DFT results

At the r²SCAN+rVV10 shifted to the HSE06 gap level, Ir$_{2}$S$_{2}$BrCl in Pmm2 shows a refractive index at 589 nm for light polarized along a of 3.12, an index of refraction for b-polarized light (589 nm) of 6.45 and a refractive index n$_{c}$ at 589 nm of 2.69.
According to r²SCAN+rVV10, C18H10S2 in P21/c has an average volume of carbon atoms by Bader partitioning of 10.4 Å^3, an average volume of hydrogen atoms by Bader partitioning of 6.4 Å^3 and an average volume of sulfur atoms by Bader partitioning of 24.9 Å^3.
At the r²SCAN+U level, BiCrO$_{4}$ in Fddd shows a mean Bader effective charge Q$_{B}$ of Bi of 2.15 e, a mean Bader effective charge Q$_{B}$ of Cr of 2.09 e and a mean Bader effective charge Q$_{B}$ of O of -1.06 e.
At the DFT (r2SCAN) level, La$_{4}$Pd$_{9}$Al$_{24}$ in P$\bar{1}$ shows a resistivity–mean free path product along the worst axis of 69.9 ×10⁻¹⁶ Ω m².